Simulation summary

When CdTe:Cl (F-43m, N_Cl = 9.0×10²⁰ cm⁻³, 6.25% of Te sites) (ordered neutral dopants, r2SCAN+rVV10 lattice parameters of the pristine host, spin-orbit coupling neglected) is calculated with TASK on r²SCAN geometries (remark: the same calculation in HSE06 missed its lab check), the Burstein–Moss shift ΔE_BM (undoped host, rigid bands, same electron concentration) is 1.147 eV, the optical mass m_opt of the unperturbed host bands filled to the same electron concentration is 0.421 m_0 and the unscreened plasma frequency ħω_p (rigid-band model of the undoped host, same electron density) is 1.72 eV. We ran PBEsol on r²SCAN geometries on the recoil ejection of SiO from the surface of originally bare β-Si₃N₄(101̄0) where 2 N were replaced by 3 O at 3.0 per nm² (SiO (bridging ligands included) kicked normal to and out of the surface, 2 Si-N, 1 Si-O and 1 O-Si bonds to the surface, Si lying 0.88 Å below the top atom, 1.32 nm² lateral cell, 0 K) (remark: not checked against measurements) and found that its ΔE for removal of neutral SiO to infinity (all atoms frozen) is 13.48 eV. When the fourth transition state in the aqueous cleavage of the Si-N bond of Si(NH2)F2-N(SiH3)2 (a cluster model of silicon nitride) by OH⁻ with N(CH3)4⁺ (3 further explicit waters, etchant at 1 mol/L, its parts already together, associative path; at this point: Si-N breaks) is calculated with ωB97M-V/SMD//B3LYP-D4, the Si-N Wiberg bond order (bond to the leaving group) is 0.16, the IAO-derived charge of the silicon center is 1.89 e and the charge of the departing N atom in the intrinsic atomic orbital basis is -1.17 e. We ran PBE0-D3(BJ)/SMD//B3LYP-D4 with no outer waters on the aqueous conversion of [Ce(CO3)(H2O)7]⁺ (capped square antiprismatic, doublet, ligand bound by 2 O) to [Ce(HCO3)(OH)(H2O)5]⁺ (capped trigonal prismatic, doublet, ligand bound by 1 O, protonated at O) (balanced by liquid water; ligand, in any protonation state: carbonate) (remark: not checked against measurements) and found that its standard ΔG at 25 °C is 13.2 kJ mol⁻¹. We ran LC-ωPBE-D3(BJ)/SMD//B3LYP-D4 on Ge-Si bond breaking by H2O in the water-solvated Ge(SiH₃)(OH)₂-SiH₃ cluster model of SiGe (2 additional explicit water molecules, pure water, direct pathway without an adduct, not the lowest path found) (remark: this method missed its lab check; ωB97M-V's barriers for Ge and SiGe are far above those from measured etch rates) and found that its Gibbs energy of activation at 25 °C taken as the largest increase from the reactants or any preceding minimum is 174.8 kJ mol⁻¹. We ran HSE06 on Se_Si-As_Si in Si (elemental silicon) (lowest-energy configuration for each charge state) and found that its P_min (q = 0), lowest principal value of the elastic dipole tensor P_ij (P > 0 for expansion) is 1.4 eV, its median of the three elastic dipole tensor eigenvalues for the defect with charge 0 (positive when the crystal tends to expand) is 1.4 eV and its highest principal component of the elastic dipole tensor, P_max (charge state 0, positive for expansion of the host) is 10.7 eV. We ran RPBE//rev-vdW-DF2 on SiH₂Cl₂(a) → SiHCl₂(a) + H(a) on Si-terminated t-WSi₂(112) predosed to a coverage of 18.5 W atoms/nm² (slab area 1.24 × 10⁻¹⁴ cm² per cell) (remark: the layer is metastable; only an estimate, as no saddle converged; a reactant or product has no intact minimum; further bonds break past the saddle) and found that its saddle-point energy with respect to the gaseous reactant is -2.73 eV. We ran r²SCAN+rVV10 on the reaction Ta-O-H* + LaCp3 → Ta-O-La(C5H5)2* + CpH (next cycle's ligand exchange; following O-H* + TaCl5 → O-TaCl4* + HCl and then O-TaCl4* + H2O → O-TaCl3(OH)* + HCl and then O-TaCl3(OH)* + H2O → O-TaCl2(OH)2* + HCl and then O-TaCl2(OH)2* + H2O → O-TaCl(OH)3* + HCl and then O-TaCl(OH)3* + H2O → O-Ta(OH)4* + HCl; the grafted Ta is bonded to one O and one OH of the surface) on α-cristobalite SiO₂(101) slab with 4.9 single Si–OH groups per square nanometer of surface (simulation box cross-sectional area: 1.63 nm2) and found that its pre-reaction HOMO level of the slab relative to E_vac is -7.53 eV, its vacuum-referenced LUMO level of the slab prior to the reaction is -1.79 eV, its ε_HOMO of the product slab relative to the vacuum level after removal of any volatile product is -5.71 eV and its vacuum-referenced LUMO level of the slab after the step and desorption of any gaseous product is -1.67 eV.